{"compound": "NaCl-type GaN", "system": "biaxial ε∥ = -3%, (111) plane", "method": "r²SCAN", "lowest q = 0 optical phonon frequency ν_opt (minus sign if imaginary) [cm⁻¹]": 315.5}